Crystal	Case	Functional	Remark	Ga 1s binding energy shift in the initial-state approximation, relative to the Ga mean in the pristine film [eV]
a-InGaZnO4 (low density, 5.53 g/cc)	Ga atom (neighbours O at 1.76, 1.88, 1.88 and 1.90 Å; nearest metal Ga at 2.97 Å), defect-free, melt-quenched sample 5	r2SCAN	not checked against measurements; a learned potential made the glass	-0.21